First-principles data

crystal	theory	shortest hafnium-hafnium bond from adsorbate to surface [Å]	minimum adsorbate–surface Cl–Hf distance [Å]	minimum adsorbate–surface N–Hf distance [Å]	maximum Hf-C bond length within the adsorbate [Å]	r_max(C–C), adsorbate-internal bonds [Å]	Hf–Cl bond length in the adsorbate [Å]
HfCp2NCl adsorbed on Hf/N-terminated HfN(100)	rev-vdW-DF2	3.64	2.65	1.93	2.60	1.43	2.58